First-principles data

| Compound | Case | Method | Remark | C 1s binding energy (referenced to the vacuum level of the adsorbate-free surface, calibrated to one measured line) [eV] |
|---|---|---|---|---|
| Si0.5Ge0.5(100)-(2×1), with one Cl on each dimer atom | C atom (in C6H16NSi; bonded to 3 H and C; one of 4 alike) of reacted SiH3(NiPr2) (split into C6H16ClNSi (with Cl from the slab, with no bond to the surface) and H (on Ge)), coverage 0.82 per nm² | r²SCAN ΔSCF on r²SCAN+rVV10 geometries | its lab check passed, but had no case like this; one random arrangement of the alloy; other products may be lower | 289.62 |